Simulation summary

Within rev-vdW-DF2, the reaction SiCl* → Cl* + Si* on Si-terminated tetragonal WSi2(112) precovered with 14.5 Si per nm² (periodic surface cell of 1.24 square nanometres) (remark: this method missed its lab check on clean surfaces' barriers; the surface itself rearranges; the search may have missed a lower arrangement of the layer) is found to have a reverse activation barrier from the separately adsorbed products of 1.05 eV and an energy of the transition state less that on the clean surface, both relative to the gas of 0.14 eV.
the reaction SiH3Cl* → SiH3* + Cl* on Co/Si-terminated CoSi(100) precovered with 1.9 (EtCp) per nm² (1.56 nm² cell) was studied in RPBE//rev-vdW-DF2, where its reverse activation barrier from the separately adsorbed products equals 0.72 eV and its energy of the transition state relative to the gas-phase reactant equals -0.11 eV.
the reaction Si3H8* → SiH3SiH2* + SiH3* on Ni/Si-terminated NiSi(111) precovered with 1.9 acac per nm² (1.54 nm² cell, acac: acetylacetonate) was studied in optB88-vdW//rev-vdW-DF2 (remark: the same calculation in rev-vdW-DF2 missed its lab check on clean surfaces' barriers; the surface itself rearranges; only an estimate, as no saddle converged), where its reverse activation barrier from the separately adsorbed products equals 2.18 eV and its energy of the transition state relative to the gas-phase reactant equals 0.38 eV.
the reaction Si2H6* → SiH3SiH2* + H* on Si-terminated PtSi(011) (axes b < a < c) precovered with 5.1 F per nm² (1.58 nm² cell) was studied in rev-vdW-DF2 (remark: this method missed its lab check on clean surfaces' barriers), where its reverse activation barrier from the separately adsorbed products equals 0.31 eV.
Within rev-vdW-DF2, the reaction N2O* → NO* + N* on Mo(110) precovered with 2.7 CH2CHCH2 per nm² (1.12 nm² cell) (remark: this method missed its lab check on clean surfaces' barriers) is found to have a reverse activation barrier from the separately adsorbed products of 2.32 eV and an energy of the transition state relative to the gas-phase reactant of -2.65 eV.
Within r2SCAN+rVV10//rev-vdW-DF2, SiH3Cl* dissociation into SiH3* and Cl* on Si-terminated Mo3Si(110) with 5.9 preadsorbed I atoms per nm² (periodic surface cell of 1.35 square nanometres) (remark: the same calculation in rev-vdW-DF2 missed its lab check on clean surfaces' barriers; an adsorbed state may be short-lived) is found to have a reverse activation barrier from the separately adsorbed products of 0.36 eV.
the reaction HCOOH* → CHOH* + O* on Ru(0001) precovered with 2.9 tmm per nm² (1.02 nm² cell, tmm: trimethylenemethane) was studied in RPBE//rev-vdW-DF2 (remark: an adsorbed state may be short-lived; the barrier may be too high, as the path starts above the reactants' lowest state), where its reverse activation barrier from the separately adsorbed products equals 1.08 eV.
the reaction Si3H8* → SiH3SiHSiH3* + H* on Ru/Si-terminated CsCl-type RuSi(110) precovered with 12.3 O per nm² (0.97 nm² cell) was studied in rev-vdW-DF2 (remark: this method missed its lab check on clean surfaces' barriers; the surface itself rearranges; an adsorbed state may be short-lived; the layer rearranges into a lower form than its reference; the layer has a lower arrangement that the search missed; the barrier may be too high, as the path starts above the reactants' lowest state; counts from the reactant's rearranged layer; the top may be too high, as its layer is in a higher form than the reactant's; the search may have missed a lower arrangement of the layer; may include a further rebuilding of the surface; a lower path, on which other bonds change too, may exist), where its reverse activation barrier from the separately adsorbed products equals 1.17 eV.
Within r2SCAN+rVV10//rev-vdW-DF2, the fragmentation of surface-bound SiH3CH3 into surface-bound CH3 and SiH3 on silicon-terminated NbSi2(10-12) with 13.7 predeposited silicon atoms per square nanometer (periodic surface cell of 1.53 square nanometres) (remark: the same calculation in rev-vdW-DF2 missed its lab check on clean surfaces' barriers; the surface itself rearranges; the layer rearranges into a higher form than its reference, and a lower one may exist; the layer has a lower arrangement that the search missed) is found to have a reverse activation barrier from the separately adsorbed products of 2.71 eV.